Simulation summary

| crystal | symmetry | system | theory | result |
|---|---|---|---|---|
| Ge2 Te5 V2 | P-3m1, #164 | ordered P-3m1 structure with 29% unlike-atom pairs | r²SCAN+rVV10 | net spin moment 0.5 μB/atom |
| Li6 Ni1 Pb2 | P-62m, #189 | - | MACE-MPA-0 (machine-learned potential) | average volume per atom 19 A^3/atom |